Simulation summary

Within HSE06, W substituting for In next to a Zn antisite on the Ga site in ZnGaInO4 (P2/m, no. 10) (ordered cation arrangement, at the In site with 6 O nearest neighbours, mean distance 2.19 Å, net magnetization 1 μB in charge state +1 and 2 μB in charge state 0, metastable structure in charge state +1) (remark: such values missed their lab check) is found to have a relaxation energy (charge +1, from the geometry of charge 0) of 0.92 eV, a Huang Rhys factor (charge +1, from the geometry of charge 0) of 20, an effective phonon energy (charge +1, along the +1/0 configuration coordinate) of 41 meV, an effective phonon energy (charge 0, along the +1/0 configuration coordinate) of 40 meV and an emission width at 0 K (hole capture at charge 0) of 0.48 eV.
The band of the antisymmetric Si-O stretch of O bonded to two Si (one mode per cell) at the reacting site after the step O-H* + SiMe3(NMe2) → O-SiMe3* + HNMe2 on Si0.5Ge0.5(100), with OH on each dimer's Si and H on its Ge, on alternate sides of the row (computational cell 1.2 nm² in area) was studied in PBEsol (remark: one random arrangement of the alloy; the product may have lower forms), where its mean length of the stretching bonds equals 1.652 Å.